Computed values

Compound	Symmetry	System	Theory	(1+/0) charge transition level above the VBM [eV]	Donor ionization energy (1+/0) [eV]	Acceptor ionization energy (0/1−) [eV]	(0/1−) charge transition level below the CBM [eV]	(1−/3−) charge transition level above the VBM [eV]	(1−/3−) charge transition level below the CBM [eV]
barium fluorogermanate	No. 166	substitutional chromium on the germanium site (Cr_Ge)	HSE06 hybrid DFT	1.35	7.21	3.72	4.84	7.87	0.69